Calculated properties

With r2SCAN+SOC, we obtain for ThPtIn(10-10) surface (P-62m, #189) (13.0 Å thick film) a work function φ of 3.23 eV.
With DFT (PBEsol), we obtain for Ti<sub>2</sub>Mo(001) surface (I4/mmm, #139) (9.4 Å thick film) a near-Fermi-level density of states (DOS, window half-width ≈ 0.2 eV) of 1.433 states/eV per atom.
Calculations on nickel on the copper site (Ni<sub>Cu</sub>) in θ-CuGa<sub>2</sub> (P4/mmm, #123) (on 1 of 8 sublattice sites) with DFT (PBEsol) yield a near-Fermi-level density of states (DOS, window half-width ≈ 0.4 eV) of 0.272 states/eV per atom.
With DFT (LDA), we obtain for beryllium on the lithium site (Be<sub>Li</sub>) in LiB<sub>6</sub>C (Amm2, #38) (on 1 of 8 sublattice sites) (remark: doubtful: it includes the strain energy of another functional's geometry) a substitutional energy of 2.31 eV.
Calculations on Cs<sub>2</sub>CaCl<sub>2</sub>I<sub>2</sub> (I4/mmm, #139) with PET-OMat-S (machine-learned potential) yield a mean atomic volume of 42.7 Å3/atom.
Calculations on Sc<sub>3</sub>Ir<sub>2</sub>Ni (P-3m1, #164) with OFR2 yield a near-Fermi-level density of states (DOS, window half-width ≈ 0.4 eV) of 0.489 states/eV per atom.
Calculations on a neutral missing niobium atom (Va<sub>Nb</sub>) (site 2 of 2) in TaNb<sub>4</sub>VN<sub>6</sub> (R3, #146) (48-site supercell, all Δμ = 0 relative to the elemental phases) with PET-OMat-S (machine-learned potential) yield an energy of formation of 1.55 eV.
With MS0, we obtain for B<sub>2</sub>NP(100) surface (Pmn2<sub>1</sub>, #31) (7.2 Å thick film) (remark: doubtful: it includes the strain energy of another functional's geometry) a surface energy γ of 0.16 J/m2.
With r2SCAN+SOC, we obtain for the (11-20) surface of ZnMoN2 (P63mc) (7.2 Å film) an E<sub>vac</sub> − E<sub>CBM</sub> of 3.85 eV.
Calculations on a neutral tellurium interstitial (Te<sub>i</sub>) in SnGe<sub>5</sub>Te<sub>6</sub> (Pm, #6) (24-site supercell, all Δμ = 0 relative to the elemental phases) with PET-MAD-S 1.6 (machine-learned potential) yield an energy of formation of 2.18 eV.
Calculations on Ag<sub>2</sub>HgGeSSe<sub>3</sub>(010) surface (Cm, #8) (8.3 Å thick film) with HISS yield a calculated smallest direct gap of 2.577 eV.
With HISS, we obtain for V<sub>3</sub>Mo<sub>2</sub>Rh(101) surface (P4/mmm, #123) (11.5 Å thick film) a near-Fermi-level density of states (DOS, window half-width ≈ 0.2 eV) of 0.562 states/eV per atom.
With r2SCAN+rVV10, we obtain for Fe<sub>3</sub>As(0001) surface (P6<sub>3</sub>/mmc, #194) (4.2 Å thick film) (remark: doubtful: it includes the strain energy of another functional's geometry) a surface energy γ of 1.64 J/m2.
With DFT (LDA), we obtain for tellurium on the sulfur site (Te<sub>S</sub>) (site 1 of 3) in Pb<sub>2</sub>SSe (Pm, #6) (on 1 of 12 sublattice sites) (remark: doubtful: it includes the strain energy of another functional's geometry) a substitutional energy of 0.71 eV.
With MACE-MPA-0 (machine-learned potential), we obtain for vanadium digermanide(11-20) surface (P6<sub>2</sub>22, #180) (4.0 Å thick film) a surface energy γ of 1.14 J/m2.
With SevenNet-l3i5 (machine-learned potential), we obtain for thulium manganite (Pnma, #62) a mean atomic volume of 11.4 Å3/atom.
Calculations on BaFe<sub>2</sub>B<sub>2</sub>O<sub>7</sub> (R32, #155) with PBEsol+DMFT (remark: not the ground state) yield a largest local d moment surviving at long times in the paramagnet of 4.682 μ_B and a maximum equal-time d-shell moment of 4.711 μ_B.
With r2SCAN+rVV10, we obtain for NbCrCo (Amm2) a near-Fermi-level density of states (DOS, window half-width ≈ 0.4 eV) of 1.122 states/eV per atom.
Calculations on cadmium on the indium site (Cd<sub>In</sub>) in NaAg<sub>2</sub>InCl<sub>6</sub> (R3, #146) (x_Cd = 25%) with DFT (LDA) yield a calculated largest gap near E<sub>F</sub> of 1.547 eV and a calculated gap between the highest occupied and lowest unoccupied levels of 0.000 eV.
Calculations on a neutral missing phosphorus atom (V<sub>P</sub>) in SrPd<sub>2</sub>GeP (I4mm, #107) (simulation box of 25 atoms) with hybrid DFT (HSE06) yield a near-Fermi-level density of states (DOS, window half-width ≈ 0.4 eV) of 0.343 states/eV per atom.
With r2SCAN+rVV10, we obtain for NbNiCuAl (F-43m, #216) a formation energy from the elements of -0.29 eV per atom.
Calculations on Ca<sub>3</sub>CuN<sub>2</sub>O (P4/mmm, #123) with DFT (PBEsol) yield a formation energy from the elements of -1.33 eV per atom.
With hybrid DFT (HSE06), we obtain for chromium on the platinum site (Cr<sub>Pt</sub>) in a sheet of MnPt<sub>3</sub>O<sub>8</sub> (on 1 of 9 sublattice sites) an ionization energy of 8.28 eV.
With r2SCAN+rVV10, we obtain for Au<sub>5</sub>Ag<sub>4</sub>Al(110) surface (P4/mmm, #123) (4.2 Å thick film) a near-Fermi-level density of states (DOS, window half-width ≈ 0.2 eV) of 0.321 states/eV per atom.
Calculations on a neutral germanium antisite on the scandium site (Ge<sub>Sc</sub>) (next to 2 As, 1 Ge and 3 Te) in Sc<sub>6</sub>GeAs<sub>2</sub>Te<sub>3</sub> (P-1, #2) (36-site supercell, all Δμ = 0 relative to the elemental phases) with DFT (PBEsol) yield an energy of formation of 2.66 eV.
With HSE06+D3(BJ), we obtain for a neutral S-on-Pt antisite (next to 3 S, 1 Se and 2 Te) in Pt2S2SeTe (Cm) (36-atom cell, from the pure elements) (remark: doubtful: it includes the strain energy of another functional's geometry) an energy of formation of 2.53 eV.
With SevenNet-0 (machine-learned potential), we obtain for a neutral silver antisite on the scandium site (Ag<sub>Sc</sub>) (next to 7 Ag, 1 Cu and 6 Sc) in Sc<sub>6</sub>Ag<sub>5</sub>Cu (Immm, #71) (24-site supercell, all Δμ = 0 relative to the elemental phases) an energy of formation of 0.20 eV.
With DFT (r2SCAN), we obtain for a neutral oxygen interstitial (O<sub>i</sub>) in Ba<sub>2</sub>LaTaO<sub>6</sub> (R-3, #148) (30-site supercell, all Δμ = 0 relative to the elemental phases) an energy of formation of 0.68 eV.
With rVV10, we obtain for In<sub>5</sub>Ga<sub>3</sub>Te<sub>4</sub>Se<sub>4</sub> (Cm, #8) a lowest zone-center optical phonon frequency (negative if imaginary) of 20.66 1/cm.
Calculations on the (100) surface of WRh3 (I4/mmm) (7.6 Å film) with MACE-MPA-0 (machine-learned potential) yield a surface energy γ of 2.60 J/m2.
With DFT (PBEsol), we obtain for Zr<sub>2</sub>VC(11-20) surface (P6<sub>3</sub>/mmc, #194) (6.4 Å thick film) a work function φ of 3.03 eV.
Calculations on a neutral fluorine interstitial (F<sub>i</sub>) in RbHgBiBr<sub>6</sub> (P312, #149) (simulation box of 27 atoms) with DFT (LDA) (remark: doubtful) yield a total magnetic moment per cell of 0.000 μ_B and a largest on-site spin moment of 0.000 μ_B.